Simulation summary

hydroxylated α-Al2O3(0001), with 15.3 bridging OH per nm², O atom (in C6H17HfN2O; bonded to H and Hf; accepting an H bond from O) of the adsorbed product of the step O-Hf(NEtMe)3* + H2O → O-Hf(NEtMe)2(OH)* + HNEtMe (earlier: Hf(NEtMe)4 binds at O-H and loses NEtMe as HNEtMe), coverage 0.73 per nm² / r2SCAN on r2SCAN+rVV10 geometries (remark: the product may have lower forms) / Bader charge of O (ground state) -1.31 e / Bader charge of O (with the core hole, counting its charge) -0.79 e / adsorbate's gain of Bader electrons with the core hole (which overstates the charge transfer) 0.16
CsCl-type LiAg, crystal structure from r2SCAN / r2SCAN + Boltzmann transport with a constant mean free path (remark: not checked against measurements) / transverse orbital magnetoresistance Δρ/ρ (averaged over three axes, with field times mean free path at 100 T nm) 0.77 % / transverse orbital magnetoresistance Δρ/ρ (averaged over three axes, with field times mean free path at 1000 T nm) 25 % / longitudinal orbital magnetoresistance Δρ/ρ (averaged over three axes, with field times mean free path at 100 T nm) 0.090 % / longitudinal orbital magnetoresistance Δρ/ρ (averaged over three axes, with field times mean free path at 1000 T nm) 1.2 %
the reaction 2 NiCp2(g) + SiCl4(g) + 4 H2(g) → Ni2Si(s) + 4 CpH(g) + 4 HCl(g) / RPBE//rev-vdW-DF2 (remark: this method missed its lab check, putting depositions too far uphill) / electronic reaction energy -0.71 eV / reaction free energy with each gas at 1 bar (200 °C) -1.48 eV / reaction free energy with each gas at 1 bar (300 °C) -1.70 eV / reaction free energy with each gas at 1 bar (400 °C) -1.90 eV
gas-phase reaction Ni(CH2CHCH2)2 + CH3OH → Ni(CH2CHCH2)(CH3O) + CH3CHCH2 / transition-state theory with Eckart tunneling on PW6B95-D3(BJ)//ωB97X-D3(BJ) (remark: the same calculation in ωB97M-V missed its lab check on rates; part of the path wasn't followed, so the barrier may be higher) / log10 of the rate constant in cm³ molecule⁻¹ s⁻¹ (100 °C, high-pressure limit) -21.8 / log10 of the rate constant in cm³ molecule⁻¹ s⁻¹ (200 °C, high-pressure limit) -20.1 / log10 of the rate constant in cm³ molecule⁻¹ s⁻¹ (300 °C, high-pressure limit) -19.0 / log10 of the rate constant in cm³ molecule⁻¹ s⁻¹ (400 °C, high-pressure limit) -18.2
amorphous In-Ga-Zn oxide (In:Ga:Zn = 1:2:1), H atom (neighbours Ga at 1.64 Å (which has 3 O), Ga at 1.83 Å (4 O); nearest O at 2.60 and 2.64 Å) at an O vacancy holding one H (charge 0; as H on metal; the missing O was bonded to 1 In and 2 Ga; nearest metals Ga at 1.9 Å, Ga at 1.9 Å, Zn at 3.0 Å, Ga at 3.1 Å and Ga at 3.2 Å) / HSE06 on r2SCAN geometries (remark: not checked against measurements; a learned potential made the glass; this form is never the stable one in HSE06) / isotropic ¹H hyperfine coupling 5.9 MHz / principal ¹H hyperfine value (smallest in size) 5.1 MHz / principal ¹H hyperfine value (middle in size) 5.4 MHz / principal ¹H hyperfine value (largest in size) 7.1 MHz
zinc-blende gallium monophosphide, P self-interstitial, charge 0, spin 1/2, about Cs symmetry, nucleus: P with 4 Ga at 2.36 to 2.39 Å, 3.12 Å from the atom with the most spin, mean of 2 alike / r2SCAN on HSE06 geometries / net spin on the atom (in its Voronoi cell) 0.024 electrons
wurtzite Al0.75Sc0.25N with La on 8.33% of the cation sites, stress-free, one quasi-random Al32Sc12La4N48 cell / r2SCAN+rVV10 (remark: this method missed its lab check) / electromechanical coupling kt² 14.4 %
amorphous SiO2 with 4.1 OH per nm², S atom (in a molecule with no bond to the surface; bonded to H and C; accepting an H bond from O, donating an H bond to O) of intact adsorbed PhSH, coverage 0.69 per nm² / HSE06 ΔSCF on r2SCAN+rVV10 geometries (remark: its lab check passed, but had no case like this; one small patch, and a learned potential made the glass; the surface is metastable, as it has a lower form) / core-level S 2p3/2 binding energy (from the vacuum level of the adsorbate-free surface, calibrated to one measured line) 169.11 eV
amorphous In-Ga-Zn oxide (In:Ga:Zn = 1:3:6), Ga atom (bonded to 5 O at 1.89 to 2.05 Å), defect-free, quenched sample 1 / HSE06 on r2SCAN geometries (remark: such values missed their lab check; a learned potential made the glass) / quadrupole coupling C_Q of ⁷¹Ga 9.0 MHz
β-Si3N4(0001) with 6.0 NH2 and 6.0 NH per nm², surface N atom (bonded to H and Si, and to Hf of the adsorbate; accepting an H bond from N; 0.1 Å above the adsorbate-free surface's top heavy atom) beside the adsorbed product of the step N-H* + Hf(NEt2)4 → N-Hf(NEt2)3* + HNEt2, coverage 0.67 per nm² / r2SCAN+rVV10 (remark: the product may have lower forms) / bond length N-H 1.01 Å / bond length N-Si 1.71 Å / bond length N-Hf (to the adsorbate) 2.12 Å / hydrogen-bond length from H to its acceptor (accepted from N) 2.24 Å
diamond-cubic Si (Fd-3m) with 3.12% of its atoms replaced by In (1.5×10²¹ cm⁻³), without spin-orbit coupling, periodic arrangement of neutral dopant atoms, undoped bulk r2SCAN cell dimensions / r2SCAN meta-GGA (remark: not checked against measurements) / Fermi level below the valence band edge (undoped host with as many holes in rigid bands) 0.396 eV / density of states at the Fermi level (undoped host with as many holes in rigid bands) 6.3e+21 per eV per cm³
indium gallium oxide (amorphous, 3 In per 1 Ga), O atom (bonded to 3 In; 3.48 Å from the defect) at an O vacancy (charge 0; the missing O was bonded to 2 In and 1 Ga; nearest metals Ga at 1.6 Å, In at 2.2 Å, In at 2.6 Å, Ga at 3.0 Å and In at 3.6 Å) / LAK on r2SCAN geometries (remark: such values missed their lab check; a learned potential made the glass) / quadrupole coupling C_Q of ¹⁷O 5.06 MHz